Within r²SCAN+rVV10, the reaction P-O + CH3OH → P-OCH3 + H-O of one molecule with one P-O bond in B/P co-doped amorphous silica (3 B and 2 P per 14 Si, Si28B6P4O75 supercell) (one representative bond, r = 1.57 Å, attacked atom P (neighbors O ×4), leaving atom O (neighbors P ×1, Si ×1, bond angle 123°)) (remark: not checked against measurements; the glass is a bond-switching model) is found to have an energy of the molecule beside the bond before it reacts (relative to the free gas and the empty glass) of -0.67 eV.
a single Mn adatom on bare GaAs(110) was studied in transition-state theory on rev-vdW-DF2 with r²SCAN+rVV10's prefactor (remark: the same calculation in r2SCAN+rVV10 missed its lab check on barriers), where its rate per path of hopping in the easiest direction (25 °C) equals 3.6e+06 s⁻¹, its rate per path of hopping in the easiest direction (100 °C) equals 5.3e+07 s⁻¹, its rate per path of hopping in the easiest direction (250 °C) equals 1.1e+09 s⁻¹ and its rate per path of hopping in the easiest direction (400 °C) equals 6.1e+09 s⁻¹.
Within G0W0@ωB97X-D3(BJ)//ωB97X-D3(BJ), gaseous Si(nPr)Cl3 (name: trichloro(propyl)silane) (remark: not checked against measurements) is found to have a binding energy of occupied level 14 (counted from the highest, with levels of like energy grouped) of 20.1 eV, a binding energy of occupied level 15 (counted from the highest, with levels of like energy grouped) of 22.7 eV, a binding energy of occupied level 16 (counted from the highest, with levels of like energy grouped) of 25.3 eV, a binding energy of occupied level 17 (counted from the highest, with levels of like energy grouped) of 25.3 eV and a binding energy of occupied level 18 (counted from the highest, with levels of like energy grouped) of 26.4 eV.
Sc substituting for one Rh atom at a depth of 2.2 Å in Rh(111) was studied in rev-vdW-DF2 (remark: this method missed its lab check on pure metals), where its substitution energy (Sc taken from solid Sc, Rh returned to solid Rh) equals -2.51 eV and its segregation energy (from the like site 4.3 Å deep, negative if this site is favored) equals -0.52 eV.